Computed values

| formula | symmetry | system | method | remark | result |
|---|---|---|---|---|---|
| MnB<sub>2</sub>GeO<sub>6</sub> | R-3 | ferromagnetic (10-10) planes stacked antiferromagnetically | r²SCAN | - | net spin moment 0.0 Bohr magnetons per atom |
| Ni<sub>4</sub>CoMn | Pmmm | - | MEAM (force field) | - | lowest zone-centre optic mode frequency (negative when imaginary) 107.7 cm⁻¹ |
| Cr<sub>3</sub>Se<sub>4</sub> | R-3 | - | r²SCAN | - | calculated energy band gap 0.0 eV |
| MnGe (manganese monogermanide) | P2<sub>1</sub>3 | uudd state | r²SCAN | doubtful | cell volume per atom 14 Å^3/atom |